{"compound": "the reaction Ru(tmm)(CO)3* → Ru(CH2C(CH)CH2)(CO)3* + H* on Al-terminated RuAl(100) precovered with 3.1 CH3CH(CH2)CH3 per nm²", "system": "1.61 nm² cell, tmm: trimethylenemethane", "method": "harmonic transition-state theory on optB88-vdW//rev-vdW-DF2", "remark": "the same calculation in rev-vdW-DF2 missed its lab check on clean surfaces' barriers; may be too fast, as any rise to the separated fragments isn't counted", "log10 k_f(200 °C) in s⁻¹": -0.7, "log10 k_f(300 °C) in s⁻¹": 1.6, "log10 k_f(400 °C) in s⁻¹": 3.2, "log10 of the probability of reaction per impinging gas molecule at 300 °C, provided the layer does not block it": -4.8}
{"compound": "reaction MoCp2* → Mo(Cp)* + (Cp)* on Si-terminated hexagonal MoSi2(10-11)", "method": "harmonic transition-state theory on optB88-vdW//rev-vdW-DF2", "remark": "the same calculation in rev-vdW-DF2 missed its lab check on barriers; the surface itself rearranges", "log10 k_f(200 °C) in s⁻¹": 2.5, "log10 k_f(300 °C) in s⁻¹": 4.5, "log10 k_f(400 °C) in s⁻¹": 6.0}
{"compound": "MoBr* + * → Mo* + Br* on Mo(111), with * a surface site", "method": "harmonic transition-state theory on RPBE//rev-vdW-DF2", "remark": "only an estimate, as no saddle converged", "log10 k_f(200 °C) in s⁻¹": 8.0, "log10 k_f(300 °C) in s⁻¹": 8.8, "log10 k_f(400 °C) in s⁻¹": 9.3, "log10 of the site-normalized backward rate constant in s⁻¹ at unit coverages, 300 °C": 9.6}
{"compound": "the reaction WO2Cl2* + Si* → WO2Cl* + SiCl* on Si-terminated tetragonal WSi2(112) precovered with 14.5 Si per nm²", "system": "1.24 nm² cell", "method": "harmonic transition-state theory on RPBE//rev-vdW-DF2", "remark": "the surface itself rearranges; the search may have missed a lower arrangement of the layer; only an estimate, as no saddle converged; may be too fast, as any rise to the separated fragments isn't counted", "log10(k_f/s⁻¹) at 200 °C, per site at unit coverages": -1.8, "log10(k_f/s⁻¹) at 300 °C, per site at unit coverages": 0.6, "log10(k_f/s⁻¹) at 400 °C, per site at unit coverages": 2.3}
{"compound": "*CH2NCH2 → *CH2NCH + *H on Ni2Al3(10-11) (Al-terminated)", "method": "harmonic transition-state theory on rev-vdW-DF2", "remark": "this method missed its lab check on barriers", "log10 k_f(200 °C) in s⁻¹": 6.3, "log10 k_f(300 °C) in s⁻¹": 7.5, "log10 k_f(400 °C) in s⁻¹": 8.3, "log10 of the site-normalized backward rate constant in s⁻¹ at unit coverages, 300 °C": 7.4}
{"compound": "reaction (MeCp)* → cyclo[C(CH2)CHCHCHCH]* + H* on Si-terminated ZrSi2(021) (axes c < a < b)", "method": "harmonic transition-state theory on rev-vdW-DF2", "remark": "this method missed its lab check on barriers", "log10 k_f(200 °C) in s⁻¹": 2.6, "log10 k_f(300 °C) in s⁻¹": 4.3, "log10 k_f(400 °C) in s⁻¹": 5.4, "log10 of the site-normalized backward rate constant in s⁻¹ at unit coverages, 300 °C": 0.0}
{"compound": "reaction Al(CH3CH(CH2)CH3)(iPr-amd)* → Al(iPr-amd)* + CH3CH(CH2)CH3* on Al/Cu-terminated η2-CuAl(001) (axes b < c < a)", "system": "iPr-amd: N,N'-diisopropylacetamidinate", "method": "harmonic transition-state theory on rev-vdW-DF2", "remark": "this method missed its lab check on barriers", "log10 k_f(200 °C) in s⁻¹": 6.3, "log10 k_f(300 °C) in s⁻¹": 8.0, "log10 k_f(400 °C) in s⁻¹": 9.2, "log10 of the site-normalized backward rate constant in s⁻¹ at unit coverages, 300 °C": 9.9}
{"compound": "Ni(CH2CHCH2)2* -> Ni(CH2CHCH2)(CH2CHCH)* + H* on δ-Ni2Si(100) with Ni termination, in the b < a < c setting", "method": "harmonic transition-state theory on RPBE//rev-vdW-DF2", "log10 k_f(200 °C) in s⁻¹": 5.5, "log10 k_f(300 °C) in s⁻¹": 6.8, "log10 k_f(400 °C) in s⁻¹": 7.7}
{"compound": "reaction H2* → 2 H* on Ru/Si-terminated CsCl-type RuSi(110) precovered with 6.2 P per nm²", "system": "slab area 0.97 × 10⁻¹⁴ cm² per cell", "method": "harmonic transition-state theory on r²SCAN+rVV10//rev-vdW-DF2", "remark": "the same calculation in rev-vdW-DF2 missed its lab check on clean surfaces' barriers", "log10 k_f(200 °C) in s⁻¹": 3.7, "log10 k_f(300 °C) in s⁻¹": 4.9, "log10 k_f(400 °C) in s⁻¹": 5.8, "log10 of the site-normalized backward rate constant in s⁻¹ at unit coverages, 300 °C": 6.5, "log10 of the reactive sticking coefficient at 300 °C": -6.7}
{"compound": "reaction Co(EtCp)2* → Co(EtCp)* + (EtCp)* on Si-terminated CoSi2(111) precovered with 2.7 N(CH3)2 per nm²", "system": "slab area 1.49 × 10⁻¹⁴ cm² per cell", "method": "harmonic transition-state theory on rev-vdW-DF2", "remark": "this method missed its lab check on clean surfaces' barriers; may be too fast, as any rise to the separated fragments isn't counted", "log10 k_f(200 °C) in s⁻¹": -14.3, "log10 k_f(300 °C) in s⁻¹": -9.7, "log10 k_f(400 °C) in s⁻¹": -6.5, "log10 of the probability of reaction per impinging gas molecule at 300 °C, provided the layer does not block it": -17.2}
{"compound": "surface step Ir(CH2CHCH2)3* + O* → Ir(CH2CHCH2)2* + CH2CH(CH2)O* on the (100) face of iridium", "method": "harmonic transition-state theory on RPBE//rev-vdW-DF2", "remark": "only an estimate, as no saddle converged", "log10(k_f/s⁻¹) at 200 °C, per site at unit coverages": 10.2, "log10(k_f/s⁻¹) at 300 °C, per site at unit coverages": 10.6, "log10(k_f/s⁻¹) at 400 °C, per site at unit coverages": 10.9, "log10 of the site-normalized backward rate constant in s⁻¹ at unit coverages, 300 °C": -13.1}
{"compound": "reaction Ni(acac)2* → Ni(acac)* + acac* on Al/Ni-terminated NiAl(110) precovered with 3.0 C2H5 per nm²", "system": "1.64 nm² cell, acac: acetylacetonate", "method": "harmonic transition-state theory on optB88-vdW//rev-vdW-DF2", "remark": "the same calculation in rev-vdW-DF2 missed its lab check on clean surfaces' barriers; the path may rise further; only an estimate, as no saddle converged; may be too fast, as any rise to the separated fragments isn't counted", "log10 k_f(200 °C) in s⁻¹": 8.2, "log10 k_f(300 °C) in s⁻¹": 8.8, "log10 k_f(400 °C) in s⁻¹": 9.2, "log10 of the probability of reaction per impinging gas molecule at 300 °C, provided the layer does not block it": 0.0}